Simulation summary

According to DFT-HSE06, a palladium atom occupying a hafnium lattice site (Pd_Hf) in m-HfO2 (spin-polarized, total moment 0 μB at charge state -2 and 1 μB at charge state -3) (remark: such values missed their lab check) has a relaxation energy (charge -2, from the geometry of charge -3) of 1.34 eV, a Huang Rhys factor (charge -2, from the geometry of charge -3) of 26, an effective phonon energy (charge -2, along the -2/-3 configuration coordinate) of 47 meV, a relaxation energy (charge -3, from the geometry of charge -2) of 1.31 eV, a Huang Rhys factor (charge -3, from the geometry of charge -2) of 28 and an effective phonon energy (charge -3, along the -2/-3 configuration coordinate) of 42 meV.